First-principles data

NbNi8Ga (P4/m) was studied in DFT (LDA), where its calculated band gap equals 0.00 eV.
AgTcCl₆ (C2, no. 5) was studied in r2SCAN+rVV10, where its ΔHf equals -0.86 eV per atom.
Within PBE, unrelaxed, VMnP (Pnma, no. 62) is found to have an average altermagnetic spin splitting (PBE) of 0.057 eV, a maximal altermagnetic spin-splitting energy at the GGA-PBE level of 0.33 eV, a current spin polarization P along the most favorable direction (DFT-PBE) of 19 % and a largest on-site moment m_max in GGA-PBE of 1.52 μ_B.
Within DFT-r2SCAN, Ni₃PtB (Pm3̄m, no. 221) is found to have a D_calc of 11.53 g/cc, an atomization energy per atom of 5.12 eV per atom and a total DOS at the Fermi energy of 0.84 per eV per atom.